At the r²SCAN+rVV10 level, the (110) surface plane of InAgSiSe4 [I-4] (terminated by a half layer of Se, with Se and AgSi beneath, from the bulk band edges) shows an ionization energy of 6.67 eV. At the r²SCAN+rVV10 level, the (10-11) surface plane of AuAgBa2P2 [P-6m2] (Ba-terminated, with Au beneath) shows an E_vac − EF of 1.94 eV.